{"compound": "Ce_Mg-doped MgZnO₂ (Pmc2_1, 3.12% of Mg sites, 6.6×10^20 cm^-3)", "system": "neutral dopants arranged periodically in an ordered alloy, fixed undoped r2SCAN cell, without spin-orbit interaction", "method": "TASK on r2SCAN geometries", "remark": "not checked against measurements", "mean energy of the majority-spin Ce d level in the conduction band relative to the VBM [eV]": 6.87, "bottom edge of the Ce d level (majority spin) in the CB relative to the VBM [eV]": 6.74, "majority-spin Ce d CB resonance, upper edge above Ev [eV]": 7.04, "electron filling of the spin-majority Ce d-derived level in the conduction band [%]": 0.0, "localisation on the Ce atom of the majority-spin Ce d band in the conduction band [%]": 41}